Computed values

We ran HSE on monoclinic Si6CSn3Ge2 [C2] and found that its ΔHf is 0.27 eV atom⁻¹.
When trigonal Pt3Au2 [P-3m1] is calculated with r2SCAN+SOC, the ΔHf is 0.05 eV atom⁻¹.
We ran r²SCAN on Cd3Zn2STe4 [Imm2] and found that its ΔHf is -0.60 eV atom⁻¹.
When W3Ge5As [C2] is calculated with DFT-LDA, the ΔHf is 0.13 eV atom⁻¹.
We ran RPA@r2SCAN on rhombohedral LiYSeTe [R3m] and found that its ΔHf is -1.74 eV atom⁻¹.
When Be2Si [Fm-3m] is calculated with DFT-LDA, the ΔHf is 0.23 eV atom⁻¹.
When cubic Nb3Rh [Fm-3m] is calculated with vdW-DF-cx, the ΔHf is -0.20 eV atom⁻¹.
When Ga2AlSb3 [C2221] is calculated with PET-OMat-S (machine-learned potential), the ΔHf is -0.14 eV atom⁻¹.
We ran HSE on Sc2CF2 [P-3m1] and found that its ΔHf is -2.64 eV atom⁻¹.
We ran vdW-DF3-opt1 on cubic Ti3In [Pm-3m] and found that its ΔHf is -0.15 eV atom⁻¹.
When orthorhombic TaIrNi [Imm2] is calculated with DFT-LDA (remark: doubtful: it includes the strain energy of another functional's geometry), the ΔHf is -0.44 eV atom⁻¹.
We ran HSE on orthorhombic Li2AgCl3 [Immm] and found that its ΔHf is -1.42 eV atom⁻¹.
When monoclinic CdHg2ZnS3Se [Pm] is calculated with GGA-PBEsol, the ΔHf is -0.43 eV atom⁻¹.
When trigonal CsAu3Te2 [P-3m1] is calculated with GGA-PBEsol (remark: doubtful: two programs disagree under PBEsol), the ΔHf is -0.30 eV atom⁻¹.
We ran SCAN on cubic W3Ru [Pm-3m] and found that its ΔHf is 0.29 eV atom⁻¹.
When monoclinic MgGaAlSe2Te2 [C2] is calculated with r²SCAN, the ΔHf is -0.84 eV atom⁻¹.
When monoclinic InSnBr3 [C2/m] is calculated with PET-MAD-S 1.6 (machine-learned potential), the ΔHf is -0.90 eV atom⁻¹.
When tetragonal Cs2CaCl4 [I4/mmm] is calculated with r²SCAN, the ΔHf is -2.53 eV atom⁻¹.
We ran DFT-LDA on monoclinic Ta2V4AsP5 [Cm] (remark: doubtful: it includes the strain energy of another functional's geometry) and found that its ΔHf is -0.88 eV atom⁻¹.
When monoclinic CGeSi6 [Cm] is calculated with GGA-PBEsol, the ΔHf is 0.14 eV atom⁻¹.
We ran SOGGA11 on orthorhombic Zr4W4Al3Ga [Amm2] and found that its ΔHf is -0.28 eV atom⁻¹.
We ran HSE on monoclinic Ba2Bi2O2TeS2 [C2/m] and found that its ΔHf is -1.52 eV atom⁻¹.
When tetragonal IrRhPt4Al6 [I4/mmm] is calculated with GGA-PBEsol, the ΔHf is -0.96 eV atom⁻¹.
When tetragonal ScZrAl [P4/nmm] is calculated with r²SCAN, the ΔHf is -0.33 eV atom⁻¹.